a-SiO$_2$ with 4.1 surface OH sites per nm², etch step (*O)2SiF2 + H(g) → (*O)SiF2• + *OH (H• breaking the Si-O back bond, from the O side; once the site has reacted with 1 HF), at a site with one Si that starts bonded to F at 1.57, F at 1.58, O at 1.60 and O at 1.61 Å, whose 1.61 Å bond breaks, 1.45 nm² cell; HSE06-D3(BJ)//r²SCAN+rVV10 with a ωB97M-V cluster correction (remark: r2SCAN+rVV10 missed its lab check on barriers; a lower path may exist; one patch of a glass that a learned potential made; one site of one small amorphous model; semilocal DFT tends to lower or remove radicals' barriers; the surface is metastable, as it has a lower form); activation energy from the adsorbed state 1.65 eV; transition-state energy relative to the separated reactants 1.66 eV; E$_a$,rev 1.11 eV; effective barrier (largest energy rise from an earlier to a later state along the pathway) 1.66 eV
amorphous Si3N4 with 4.3 F and 4.3 NH per nm², etch step (*N)SiF3 + HF(g) + NH3(g) → *NH + NH3(g) + SiF4(g) (HF breaking the last Si-N back bond, with NH3 as the proton's relay; once the site has reacted with 2 HF), at the Si that starts bonded to F at 1.57, F at 1.58, F at 1.58 and N at 1.67 Å, whose 1.67 Å bond breaks, 1.16 nm² cell; RPBE//r²SCAN+rVV10 (remark: r2SCAN+rVV10 missed its lab check on barriers; its edge-sharing tetrahedra may be unusually reactive; one patch of a glass that a learned potential made; one site of one small amorphous model; the surface is metastable, as it has a lower form); activation energy from the adsorbed state 0.89 eV; transition-state energy relative to the separated reactants 0.29 eV; reverse activation energy relative to the adsorbed products 1.05 eV; overall E$_a$ (max. rise from any state to a later one, incl. desorption) 0.89 eV
clean Si(001)-(2×1) under +3.0% biaxial strain, reaction BH3(g) → BH2* + H* (dissociative adsorption) at the two atoms of one dimer (bare Si and bare Si), 2.51 nm² cell; r²SCAN+rVV10 (remark: this method missed its lab check on barriers); activation energy from the adsorbed state 0.08 eV; transition-state energy relative to the separated reactants -2.19 eV; E$_a$,rev 0.03 eV
otherwise H-terminated Si$_{0.5}$Ge$_{0.5}$(001)-(2×1), coherently strained to Si (−2.0% strain), reaction Cl* + H* → HCl(g) (recombinative desorption) at neighbouring atoms of two dimers in one row (Ge-Cl and Ge-H), 2.36 nm² cell; r²SCAN+rVV10 (remark: this method missed its lab check on barriers; a state with two lone dangling bonds may have a lower, spin-polarized form; no saddle was found; one random arrangement of the alloy); E$_{act}$ 2.44 eV; effective energy barrier including the desorption step (largest climb from any state to any later state) 2.44 eV
hydroxylated monoclinic-phase HfO$_2$ ($\bar{1}$11), OH site density 2.3 per nm² terminal plus 2.3 per nm² bridging, reaction O-H* + SiMe3(OMe) → O-SiMe3* + MeOH (first ligand exchange), 1.31 nm² cell; rev-vdW-DF2//r²SCAN+rVV10 (remark: r2SCAN+rVV10 missed its lab check on barriers; the barrier may be largely the molecule's release from another site; the saddle covers only part of the step); activation energy from the adsorbed state 0.87 eV; transition-state energy relative to the separated reactants -0.23 eV; reverse activation energy from the adsorbed products 0.68 eV; effective energy barrier including the desorption step (largest climb from any state to any later state) 1.17 eV
bare (001) face of TiSi$_2$ in the C54 structure (Strukturbericht notation), reaction C5H13O2Si* → C3H7* + C2H6O2Si* at a full inhibitor layer of trimethoxy(propyl)silane (bound by Si(nPr)(OMe)3 → SiC5H13O2* + CH3O*; 1.3 per nm²), 1.57 nm² cell; rev-vdW-DF2//r²SCAN+rVV10 (remark: r2SCAN+rVV10 missed its lab check on layers' densities and losses; the slab has a lower form); ΔE‡ 1.76 eV
amorphous TiO$_2$ with 4.1 OH sites per square nanometer on which Ru(dmbd)(CO)$_3$ has released CO to leave adsorbed Ru(dmbd)(CO)$_2$, reaction Ru(dmbd)(CO)2* + H2 → RuH(CO)2(dmbd·H)* (and then RuC8H12O2 leaves to the gas), 1.46 nm² cell; HSE06-D3(BJ)//r²SCAN+rVV10 (remark: not checked against measurements; a lower path may exist; one patch of a glass that a learned potential made; the saddle may be that of another motion); activation barrier from the adsorbed state 1.00 eV; transition-state energy relative to the separated reactants 0.71 eV
amorphous Al2O3 with 7.2 OH per nm², reaction C3H9Si* + H2 → C3H10Si + H* at a full inhibitor layer of (dimethylamino)trimethylsilane (bound by SiMe3(NMe2) + H* → SiC3H9* + C2H7N; 2.7 per nm²), 1.11 nm² cell; r²SCAN+rVV10 (remark: this method missed its lab check on layers' densities and losses; one patch of a glass that a learned potential made; the slab has a lower form); activation barrier from the adsorbed state 2.38 eV; transition-state energy relative to the separated reactants 2.27 eV; reaction energy with the products still adsorbed, referenced to the separated reactants 1.10 eV; overall reaction energy, separated reactants to separated products 1.61 eV; E(separated products) − E(separated reactants), with the surface annealed 1.47 eV; byproduct desorption energy, E$_{des}$ 0.51 eV
non-crystalline In$_2$O$_3$, reaction In-O + H2O → In-OH + H-O of one molecule with one In-O bond, at one 2.23 Å bond picked as typical, with the attacked In bonded to 6 O, and the leaving O to 4 In at angles of 101°, 103° and 114° to the bond; r²SCAN+rVV10 (remark: barely checked against measurements; a learned potential made the glass; other bonds change too; probably about 0.2 eV too low, to judge by coupled cluster on molecules; the search is unsure in glasses with a metal; includes the molecule's move from another atom, where it may react more easily); E$_{act}$ with respect to the molecule's most favorable state next to the bond 1.33 eV
otherwise H-terminated Ge(001)-(2×1), reaction Si2H5* → SiH* + SiH4(g) (elimination from an adsorbed fragment; the group's SiH3 leaves with one of its own H atoms) at the two atoms of one dimer (Ge-Si2H5 and Ge-H), 2.56 nm² cell; HSE06-D3(BJ)//r²SCAN+rVV10 (remark: not checked against measurements); activation barrier from the start of the path 1.83 eV; reverse activation energy from the adsorbed products 0.09 eV; effective energy barrier including the desorption step (largest climb from any state to any later state) 2.09 eV